Computed values

monoclinic CH3Cl in P21/c, No. 14, at 2 GPa by LDA -> CBM effective mass 1.49 mₑ
chalcopyrite CdSnP2 in I-42d, +3.6% shear strain between [110] and [001] by LDA (remark: doubtful: the gap is so narrow that the bands may be inverted) -> CBM effective mass 0.03 mₑ [expt.: unstrained CdSnP2 (I-42d): electron mass = 0.035 m_e (density-of-states)]